Computed values

reaction CH3OH* → CH3* + OH* on Ru(10-15) precovered with 2.2 tmm per nm², 1.35 nm² cell, tmm: trimethylenemethane; r2SCAN+rVV10//rev-vdW-DF2 (remark: the same calculation in rev-vdW-DF2 missed its lab check on clean surfaces' barriers; the layer has a lower arrangement that the search missed; counts from the reactant's rearranged layer; the search may have missed a lower arrangement of the layer); TS energy vs. gas-phase reactant 0.58 eV; transition-state energy relative to that on the clean surface, both referenced to the gas phase 0.54 eV